First-principles data

Formula  Symmetry  Case  expt.  Functional  Result
CaCd2O3  Immm, orthorhombic  temperature: 900, carriers: holes, doping: 19  -  r2SCAN's bands with HSE06's correction to the gap (with spin-orbit coupling)  calculated band gap with spin-orbit coupling 2.10 eV
Nb2O41Sb24  P222, orthorhombic  -  -  HSE06  calculated band gap with spin-orbit coupling 2.85 eV
Hf7ZrO16  I-4m2  -  -  HSE06  calculated band gap with spin-orbit coupling 6.23 eV
Ca14HgZnO16  P4/mmm  -  -  HSE06  calculated band gap with spin-orbit coupling 2.72 eV; density 4.14 g/cm³; energy above competing phases 46 meV/atom
RbSb  P212121  temperature: 600, carriers: holes, doping: 19  RbSb (P212121): band gap 0.88 eV  r2SCAN's bands with HSE06's correction to the gap (with spin-orbit coupling)  calculated band gap with spin-orbit coupling 1.06 eV
AuI4Rb5  I4/mmm, tetragonal  temperature: 300, bands: hse06, carriers: holes, doping: 19  -  derived from HSE06 and from r2SCAN's bands fitted to HSE06's (with spin-orbit coupling)  calculated band gap with spin-orbit coupling 3.47 eV
Ag3S4Ta  P-43m, cubic  temperature: 600, carriers: electrons, doping: 19  -  r2SCAN's bands with HSE06's correction to the gap (with spin-orbit coupling)  calculated band gap with spin-orbit coupling 2.69 eV
O12RaSr3Zr4  I4mm, tetragonal  -  -  r2SCANh  calculated band gap with spin-orbit coupling 4.67 eV; density 6.05 g/cm³; energy above competing phases 36 meV/atom
BaO12Sr3Zr4  Pm, monoclinic  -  -  HSE06  calculated band gap with spin-orbit coupling 5.12 eV
Bi25O39Tl  P1, triclinic  -  -  HSE06  calculated band gap with spin-orbit coupling 3.02 eV
BaCaGa4O8  Imm2, orthorhombic  temperature: 300, carriers: electrons, doping: 19  -  r2SCAN's bands with HSE06's correction to the gap (with spin-orbit coupling)  calculated band gap with spin-orbit coupling 4.88 eV
Cu2MgSiSe4  Pmn21  temperature: 600, carriers: holes, doping: 19  -  r2SCAN's bands with HSE06's correction to the gap (with spin-orbit coupling)  calculated band gap with spin-orbit coupling 2.10 eV